Calculated properties

Formula	Space group	System	Theory	Remark	Result
Cu2SiSeS2	Imm2, No. 44	S vacancy defect, in the growth that favours it most	r2SCAN with HSE06 band edges	-	energy of defect formation with the Fermi level at the gap centre 1.61 eV
HfZrO4 (hafnium zirconate)	Pc, No. 7	Si–Sr complex (Si(Hf)–Sr(Hf)), an ordered alloy	HSE06	the host may rearrange around Si_Hf–Sr_Hf(0); shallow levels aren't counted	highest charge state in which the defect is stable 0 e
CoFeP	Pnma, No. 62	(1 0 0) surface, Fe termination above Co	r2SCAN	-	perpendicular relaxation of the outermost iron atoms away from the slab's central plane -0.27 Å
ZnGa2S4	P-42m	N on S's site	r2SCAN with HSE06 band edges	-	emission FWHM at 300 K for electron capture in charge state 0 0.44 eV
Ni3O8	R-3, No. 148	-	r2SCAN	-	smallest oxygen–oxygen separation d_min 1.40 Å; NN Ni–O separation 1.97 Å
VMnBiO5	P-1, No. 2	(1 0 0) surface, BiO termination above O, from the bulk band edges	r2SCAN+U	-	electron affinity 2.90 eV
CaSr2O3	P-3m1, No. 164	Sr vacancy defect, in the growth that favours it most	r2SCAN with HSE06 band edges	-	E_form at the VBM (q = +1) 3.42 eV; E_form at the VBM (q = -1) 3.96 eV; E_form at the VBM (q = -2) 5.27 eV
Ga(NH3)F3	Aem2	(120) surface, ending in half a plane of H4F2 over N, from the bulk band edges	r2SCAN+rVV10	-	electron affinity 2.97 eV
Sr6HfO8	Fm-3m	(210) surface, ending in O over Sr2HfO2 and, on the other side, ending in O over Sr4O2	r2SCAN	-	average surface energy 1.04 J/m²; ESS − EV (filled surface states) 0.67 eV; unoccupied surface-state position below the conduction band edge 0.82 eV; azimuthally averaged mean surface stress (tensile > 0) 0.3 N/m
molybdenite (moly disulfide)	P63/mmc, No. 194	Mo vacancy defect, in the growth that favours it most	r2SCAN+rVV10 with HSE06 band edges	The perfect crystal gains by a distortion that a defect or a carrier set off in another calculation, so it is probably unstable at 0 K, and these numbers are for the undistorted form	E_form at the VBM (q = +2) 5.03 eV; E_form at the VBM (q = +1) 4.87 eV; E_form at the VBM (q = 0) 4.61 eV; E_form at the VBM (q = -2) 5.67 eV; E_form at the VBM (q = -3) 7.10 eV; E_form at the VBM (q = -4) 8.91 eV
NdNaO2	I41/amd, No. 141	(1 0 1) surface, Na termination above O, from the bulk band edges	HSE06	4f levels left out	ionization energy 5.45 eV
AlTaO4 (aluminum orthotantalate)	C2/m, No. 12	Ta antisite on the Al site	DD-RSH-CAM	-	(+1/+2) level relative to the valence band maximum 5.26 eV; (+1/+2) level's depth below the conduction band minimum 2.20 eV; (0/+1) level relative to the valence band maximum 5.96 eV; (0/+1) level's depth below the conduction band minimum 1.51 eV; (−1/0) level relative to the valence band maximum 6.28 eV; (−1/0) level's depth below the conduction band minimum 1.19 eV
NbN (niobium(III) nitride)	I41md, No. 109	(1 0 1) surface, N termination above Nb, from the bulk band edges	HSE06	-	electron affinity 3.80 eV
Al2GeSe	I-42d, No. 122	F atom occupying a Se lattice site	DD-RSH-CAM	-	(−1/+1) level relative to the valence band maximum 1.18 eV; (−1/+1) level's depth below the conduction band minimum 0.71 eV
Na5Al3F14	P4/mnc	(100) surface, ending in half a plane of F over 2 Na, from the bulk band edges	r2SCAN	-	ionization energy 7.79 eV
BiInTeS2	P21/m	F on S's site, site 2e at 0.9 0.25 0.57	HSE06	-	(−1/+1) level relative to the valence band maximum 1.50 eV; (−1/+1) level's depth below the conduction band minimum 0.11 eV